Calculated properties

- SiH3CH3 on the (110) surface of molybdenum: rev-vdW-DF2 (remark: some starts fell apart, so it may be short-lived) ΔZPE of adsorption -0.05 eV, net QTAIM charge on the adsorbate -0.57 e, ΔΦ upon adsorption (1 adsorbate per 1.12 nm²) -0.29 eV, largest harmonic frequency of the adsorbed species 3024 cm-1